Computed values

r2SCAN on r2SCAN+rVV10 geometries predicts that a free-standing (111) film of 6 cation layers cut from polar orthorhombic (Pca21) HfO2 (polar axis c, with 1 × (OH⁻ added on the positive face and H⁺ added on the negative face), doped with 2 N for O and 1 O vacancy per 45 Å² cell, dopants in the outermost cation layer at the polarization's positive face) (remark: not checked against measurements; includes a lasting rearrangement of the host) has a solution energy (taking up NH3 and giving off H2O) of 2.099 eV per N.